Calculated properties

## In5SbTe9 (P31m)
r2SCAN+D3(BJ) results
remark: doubtful
mixing energy relative to Sb2Te3 and In2Te3 in the P-3m1 structure: -17.79 meV per atom